Simulation summary

According to r²SCAN, Ca1 N2 Zr1 (space group R-3m, rhombohedral) has an effective mass of the large hole polaron of 0.619 m_0, a dimensionless Fröhlich parameter α (electrons) of 0.86, a Fröhlich polaron binding energy for electrons of 61.3 meV, a dimensionless Fröhlich parameter α (holes) of 1.03, a hole Fröhlich polaron binding energy E<sub>pol</sub> of 73.9 meV and a mean LO-phonon energy E<sub>LO</sub> of 71 meV.